Crystal & Symmetry & Case & Functional & Remark & Result \\
\hline
HfNbV2N4 & P3m1 & - & SevenNet-l3i5 (machine-learned potential) & doubtful: it relaxed to a cell whose proportions differ from the given one's by over 8% & shear modulus (Hill average) 59.13 GPa; Young's modulus (Hill average) 166.7 GPa; elastic constant C11 449.6 GPa; elastic constant C12 199.4 GPa; elastic constant C13 226.2 GPa; elastic constant C33 595.9 GPa \\
CoNi$_{3}$Rh$_{2}$Zn$_{6}$ & Immm & - & DFT (PBEsol) & - & bulk modulus 185 GPa \\
ordered Ba$_{0.5}$Ca$_{0.5}$Ag$_{2}$Sn$_{2}$ & Cmmm & - & DFT (r2SCAN) & - & density 6.955 g/cm³; mean distance to the nearest neighbour 2.951 Å; lattice constant a 6.695 Å; lattice constant b 11.60 Å; lattice constant c 6.666 Å; mean distance from Ba to its 16 nearest neighbours 3.690 Å \\
ordered AuSn$_{0.5}$Ge$_{0.5}$As & P1 & - & MACE-MPA-0 (machine-learned potential) & - & shear modulus (Hill average) 15.28 GPa; Young's modulus (Hill average) 41.18 GPa; Poisson's ratio (Hill average) 0.347; longitudinal speed of sound in a polycrystal 2.821 km/s; transverse speed of sound in a polycrystal 1.364 km/s; elastic Debye temperature 156.6 K \\
ordered AlP$_{0.5}$As$_{0.5}$ & R3m & - & hybrid DFT (HSE06) & - & theoretical band gap 2.07 eV \\
AlAs$_{2}$B$_{6}$P$_{5}$ & R3m & - & DFT (PBEsol) & without LO-TO splitting & top optical phonon 782 cm⁻¹ \\
Br$_{2}$K & C2/m & +4.5% biaxial (100) strain at constant perpendicular cell length & DFT (r2SCAN) & - & lowest optical phonon at the zone centre (negative if imaginary) 28.69 cm⁻¹ \\
Al$_{2}$PdPt$_{3}$Zr$_{2}$ & P3m1 & - & EAM (force field) & doubtful: it relaxed to a cell whose proportions differ from the given one's by over 8%; without LO-TO splitting & top optical phonon 257 cm⁻¹ \\
Hg2SnSiBi4 & I-4 & - & SevenNet-0 (machine-learned potential) & - & bulk modulus 30 GPa \\
BeSeTe$_{3}$Zn$_{3}$ & Amm2 & - & DFT (PBEsol) & - & energy of formation -0.44 eV per atom \\
InGa3N3As & P3m1 & - & DFT (PBEsol) & - & lowest optical phonon at the zone centre (negative if imaginary) 54.14 cm⁻¹ \\
Sn2SSe3 & P-1 & - & DFT (r2SCAN) & doubtful & hole mass (harmonic mean over directions) 1.152 m_e \\